BaSi2, (11-20) film, about 10 Å thick, with Sr for the outermost Ba | DFT-LDA | ⟨d<sub>NN</sub>⟩ 2.699 angstrom | thickness excluding van der Waals radii 8.334 angstrom | nearest-neighbour distance from a substitution site to the rest of the slab 3.403 angstrom